Computed values

r²SCAN-L run on Au₂Cu₂SbSn [I4mm, no. 107], +2% equibiaxial strain in (001), other strain components zero finished: density of states within about 0.2 eV of the Fermi level = 0.305 states/eV per atom
HSE run on CuGe₂MnY [I4̄m2, no. 119], uniaxial [110] strain of +1.5% finished: volume = 18.1 Å³/atom
rev-vdW-DF2 run on GeSeH2 [Cm] finished: volume = 21.9 Å³/atom
GGA-PBEsol run on ZnCu4S4Te [I-4] (remark: without LO-TO splitting) finished: top optical phonon = 337 cm-1